LuRu2Si2 (I4/mmm), r2SCAN structure by HSE06 + Boltzmann transport with a constant mean free path (remark: the same calculation in r2SCAN missed its lab check) → 295 K ordinary Hall coeff. (low field, B along a, − for electrons, + for holes) 2.01 ×10⁻¹⁰ m³/C, low-field ordinary Hall coefficient RH at 295 K for B ∥ c 0.404 ×10⁻¹⁰ m³/C, ordinary Hall effect (OHE) coefficient averaged over orientations at 295 K (weak field, negative for electrons) 1.48 ×10⁻¹⁰ m³/C
the aqueous cleavage of the Si-O bond of Si(OH)2F-OSiH3 (a cluster model of SiO2) by H3PO4 with H3O⁺, 3 further explicit waters, etchant at 1 mol/L, its parts already together, associative path by ωB97M-V/SMD//B3LYP-D4 (remark: this method missed its lab check) → largest free energy barrier at 25 °C measured from the reactants or any preceding minimum 65.2 kJ mol⁻¹, log₁₀(k_TST/s⁻¹) per bond (25 °C, [preassociated etchant] = 1 M) 1.4